First-principles data

Within HSE06 hybrid DFT, orthorhombic Ca5Sn2Te2 (calcium tin telluride) in Cmce, no. 64 is found to have a calculated electronic band gap of 1.26 eV.

Within HSE06 hybrid DFT, hexagonal Y2OSeF2 in P6_3/m, no. 176 is found to have a calculated electronic band gap of 3.86 eV.

Within HSE06 hybrid DFT, monoclinic KSr2SbBr8 in P2/m, no. 10 is found to have a calculated electronic band gap of 3.27 eV.

rhombohedral RbBe2RhF8 (rubidium beryllium rhodium fluoride) in R-3m, no. 166 was studied in HSE06 hybrid DFT, where its calculated electronic band gap equals 4.55 eV.

La2YScTe4 in P2/m was studied in HSE06 hybrid DFT, where its calculated electronic band gap equals 0.00 eV.

rhombohedral Tl4CePu3Se8 (thallium cerium plutonium selenide) in R-3m, no. 166 was studied in HSE06 hybrid DFT, where its calculated electronic band gap equals 2.05 eV.

monoclinic C10H12CdN2O8S2 in P2_1/c, no. 14 was studied in r²SCAN+rVV10, where its calculated electronic band gap equals 4.24 eV.

Within r²SCAN+rVV10, orthorhombic ordered Hg0.5Zn0.5Te in Pna2_1, no. 33 is found to have a calculated electronic band gap of 0.64 eV.

rhombohedral RbHoO2 (rubidium holmium oxide) in R-3m, no. 166 was studied in HSE06 hybrid DFT (remark: 4f levels left out), where its calculated electronic band gap equals 5.10 eV.

cubic Ba4LaSn3O12 (barium lanthanum tin oxide) in Im-3m, no. 229 was studied in HSE06 hybrid DFT, where its calculated electronic band gap equals 0.00 eV.

Within r²SCAN+rVV10, triclinic C14H13N5O5 in P-1, no. 2 is found to have a calculated electronic band gap of 1.91 eV.

Within r2SCAN meta-GGA, tetragonal Sr2IrAu3Ge4 (strontium iridium gold germanide) in P-4m2, no. 115 is found to have a calculated electronic band gap of 0.00 eV.

Within HSE06 hybrid DFT, tetragonal Fr3RbSe2 (francium rubidium selenide) in P-4m2, no. 115 is found to have a calculated electronic band gap of 2.10 eV.

Within HSE06 hybrid DFT, orthorhombic Sr4CrRuO8 (strontium chromium ruthenium oxide) in Cmmm, no. 65 is found to have a calculated electronic band gap of 1.89 eV.

Within r2SCAN meta-GGA, monoclinic Sc2Nb4In3C3 (scandium niobium indium carbide) in C2/c, no. 15 is found to have a calculated electronic band gap of 0.00 eV.

orthorhombic KAgCu2Cl4 (potassium silver copper chloride) in I222, no. 23 was studied in HSE06 hybrid DFT, where its calculated electronic band gap equals 3.11 eV.

rhombohedral CdInPSe in R3m, no. 160 was studied in GW (G0W0 from r²SCAN), where its calculated electronic band gap equals 1.48 eV.

orthorhombic YMnSe3 (yttrium manganese selenide) in Pnma, no. 62 was studied in HSE06 hybrid DFT, where its calculated electronic band gap equals 0.00 eV.

Within HSE06 hybrid DFT, cubic Ra2PmSbO6 in Fm-3m, no. 225 (remark: 4f levels left out) is found to have a calculated electronic band gap of 5.35 eV.

Within r2SCAN meta-GGA, Lu5Sn3 in P63/mcm is found to have a calculated electronic band gap of 0.00 eV.

Rb2Dy2US6 in C2/m was studied in HSE06 hybrid DFT (remark: 4f levels left out), where its calculated electronic band gap equals 2.75 eV.

monoclinic C7H5BrO2 in C2/c, no. 15 was studied in HSE06 hybrid DFT, where its calculated electronic band gap equals 4.13 eV.

NaNpI4 in C2/m was studied in HSE06 hybrid DFT, where its calculated electronic band gap equals 2.58 eV.

orthorhombic CuOsF7 (copper osmium fluoride) in Imma, no. 74 was studied in HSE06 hybrid DFT, where its calculated electronic band gap equals 3.34 eV.